DFT results

adsorbate-free In0.5Ga0.5As(110), recoil ejection of Ga from the surface, gallium at a depth of 0.84 Å from the slab's highest atom, attached through 3 Ga–As bonds, recoiling perpendicularly outward, 0 K, 1.46 nm² cell; r²SCAN; mean gallium-arsenic bond length to the surface before the kick 2.43 angstrom; Bader effective charge of the struck gallium atom before momentum transfer 0.64 e; avg. Bader charge (bonded As neighbors, pre-kick) -0.67 e